First-principles data

At the r2SCAN level, SrBi3O7 (Pnma) (remark: the magnetic order is undecided) shows a net magnetic moment of 0.02 μB per atom. According to r2SCAN+rVV10, germanium(IV) sulfate (#15) has a net magnetic moment of 0.00 μB per atom. According to r2SCAN, TiNb5C6 (#12) has a net magnetic moment of 0.00 μB per atom. According to r2SCAN+rVV10, Ti4GaSn (P-6m2) (remark: the magnetic order is undecided) has a net magnetic moment of 0.14 μB per atom. At the r2SCAN+rVV10 level, ZnScGaO4 (#91) shows a net magnetic moment of 0.00 μB per atom. According to r2SCAN, Pd6Ag3Sn (#10) has a net magnetic moment of 0.00 μB per atom. At the r2SCAN level, alpha-magnesium pyrovanadate shows a net magnetic moment of 0.00 μB per atom. At the r2SCAN level, Cu3Cr3Te8 (R-3m) shows a net magnetic moment of 0.00 μB per atom.